{"compound": "Nb4C3", "space_group": "R-3m", "system": "neutral N interstitial, 28-atom cell", "method": "r²SCAN", "density of states within about 0.4 eV of the Fermi energy [states/eV per atom]": 0.317}
{"compound": "Mg₂O₈Pt₃", "space_group": "#166", "method": "HSE06@PBE", "calculated bandgap [eV]": 3.43}
{"compound": "Al₃AsP₂", "space_group": "#44", "system": "(100) facet, film thickness 5.8 Å", "method": "PBE+D3", "remark": "doubtful: it includes the strain energy of another functional's geometry", "surface energy γ [J m⁻²]": 1.06}
{"compound": "AlAs₂Ga₂Sb", "space_group": "#44", "method": "LAK", "remark": "doubtful: it includes the strain energy of another functional's geometry", "E_form [eV/atom]": -0.38}
{"compound": "GeN₄SiSn", "space_group": "#11", "system": "(100) facet, film thickness 14.2 Å", "method": "r2SCAN+D3(BJ)", "EA [eV]": 4.98}
{"compound": "CoNi₃Si₈", "space_group": "#65", "system": "neutral Si vacancy defect (Vac_Si) (next to 2 Co, 2 Ni and 6 Si), 24 atoms per supercell", "method": "GGA-PBE", "average nearest-neighbor outward relaxation at the defect site [Å]": -0.005, "maximum host-atom displacement [Å]": 0.060}
{"compound": "ordered SrHf₀.₅Ti₀.₅O₃", "space_group": "#87", "system": "(100) facet, film thickness 5.7 Å", "method": "GGA-PBE", "ionization energy [eV]": 5.32}
{"compound": "pyrite-type PtSb2", "space_group": "Pa-3", "system": "Cu substituting for Pt, 1 in 8", "method": "GGA-PBEsol", "ΔE_sub [eV]": 1.91}
{"compound": "delta′-NNb", "space_group": "#194", "system": "neutral N self-interstitial (Nᵢ), 36 atoms per supercell", "method": "GGA-PBEsol", "density of states within about 0.4 eV of the Fermi energy [states/eV per atom]": 0.206}
{"compound": "CoF₄Li", "space_group": "#14", "system": "neutral Li vacancy defect (Vac_Li), 36 atoms per supercell", "method": "GGA-PBE", "remark": "not the ground state", "max. atomic spin moment ms [μB]": 2.813}
{"compound": "NiRuSi₄", "space_group": "#123", "system": "(101) facet, film thickness 6.4 Å", "method": "GGA-PBE", "density of states within about 0.2 eV of the Fermi energy [states/eV per atom]": 0.442}
{"compound": "Ge2Sb4SeTe7", "space_group": "Cm", "system": "sheet, 2 layers", "method": "rVV10", "remark": "doubtful", "workfunction [eV]": 5.34}
{"compound": "rock-salt CNb", "system": "(001) facet, film thickness 13.5 Å", "method": "GGA-PBEsol", "total DOS at the Fermi energy [states/eV per atom]": 0.343}
{"compound": "w-BN", "system": "(112̄0) facet, film thickness 8.9 Å", "method": "WC", "calculated bandgap [eV]": 3.80, "experiment": "bulk BN (hexagonal, P63/mmc): band gap = 6.4 eV (approximate)"}
{"compound": "Ge₂MoSi₄W₂", "space_group": "#42", "system": "neutral Ge vacancy defect (Vac_Ge), 27 atoms per supercell, pure elements as reference", "method": "r²SCAN", "formation enthalpy [eV]": 1.65}
{"compound": "Al₄Mg", "space_group": "#166", "system": "(101̄1) facet, film thickness 10.1 Å", "method": "GGA-PBE", "average nearest-neighbour interatomic distance [Å]": 2.767, "slab thickness d between the centres of the outermost atoms [Å]": 8.900, "shortest interatomic distance [Å]": 2.707}
{"compound": "zinc-blende ZnS", "space_group": "F-43m", "system": "(110) surface, 9.5 Å film", "method": "GGA-PBEsol", "surface energy γ [J m⁻²]": 0.53}
{"compound": "naquite (FeSi)", "system": "(001) facet, film thickness 20.0 Å", "method": "r²SCAN", "remark": "doubtful", "workfunction [eV]": 4.59}
{"compound": "SSe₃SnTi", "space_group": "#6", "system": "two-dimensional (2D) nanosheet, 1L", "method": "PBE+D3(BJ)", "density of states within about 0.2 eV of the Fermi energy [states/eV per atom]": 0.207}
{"compound": "CoIrNi₂Si₈", "space_group": "#166", "method": "MACE-MPA-0 (machine-learned potential)", "mean atomic volume [Å³ per atom]": 13.8}
{"compound": "TaNb3", "space_group": "Fm-3m", "method": "PET-OMAD-S (machine-learned potential)", "G_VRH [GPa]": 20.84, "modulus of elasticity (Hill average) [GPa]": 59.81, "highest Γ-point phonon frequency of the simulation cell [1/cm]": 206.2, "ΔH_mix from the Im3̄m end members Ta and Nb [meV per atom]": 4.155, "Poisson's ratio (Hill)": 0.435, "polycrystalline P-wave velocity [km/s]": 4.087}
{"compound": "MgN₂Ti", "space_group": "#62", "system": "(001) facet, film thickness 7.1 Å", "method": "GGA-PBE", "surface energy γ [J m⁻²]": 1.35}
{"compound": "InOBr", "space_group": "Pmmn", "system": "sheet, 1 layer", "method": "r2SCAN+rVV10", "EA [eV]": 4.63}
{"compound": "PtSe₂Te₂Ti", "space_group": "#6", "system": "two-dimensional (2D) nanosheet, 1L", "method": "r2SCAN+D3(BJ)", "density of states within about 0.2 eV of the Fermi energy [states/eV per atom]": 0.257}
{"compound": "NbWS2Se2", "space_group": "P-6m2", "method": "GFN1-xTB (tight binding)", "bulk modulus [GPa]": 50}
{"compound": "ordered Hf₀.₅Zr₀.₅Si", "system": "slab model of the (100) surface, thickness: approx. 11 Å, indexing: ordered cell, substitution: Sc for outermost Zr", "method": "GGA-PBE", "workfunction [eV]": 3.56}
{"compound": "ScGaYAlN4", "space_group": "Pm", "system": "neutral N vacancy (next to 2 Ga, 1 Sc and 1 Y), 32-atom cell", "method": "r²SCAN", "total magnetic moment per cell [μB]": 1, "max. atomic spin moment ms [μB]": 0.069}
{"compound": "AuPtSn₈", "space_group": "#21", "method": "SevenNet-0 (machine-learned potential)", "E_form [eV/atom]": -0.21}
{"compound": "ZrTiTe4", "space_group": "P2/m", "method": "PBE+D3(BJ)", "E_form [eV/atom]": -0.79}
{"compound": "As₅In₆PbSr₃", "space_group": "#157", "system": "close dopant pair", "method": "r²SCAN", "remark": "doubtful", "total magnetic moment per cell [μB]": 0.445, "max. atomic spin moment ms [μB]": 0.054, "E_int of the pair (< 0 for attraction) [eV]": -0.116}
{"compound": "Al₄As₆GaIn", "space_group": "#156", "method": "GFN1-xTB (tight binding)", "highest Γ-point phonon frequency of the simulation cell [1/cm]": 369.5, "InGa₅As₆–InAl₅As₆ mixing energy (P3m1 endmembers as reference) [meV per atom]": -22.47}
{"compound": "Ru", "system": "slab model of the (0001) surface, roughly 13 angstroms thick", "method": "GGA-PBEsol", "a [Å]": 2.692, "average nearest-neighbour interatomic distance [Å]": 2.584, "vertical height h between the lowest and highest atoms [Å]": 10.46}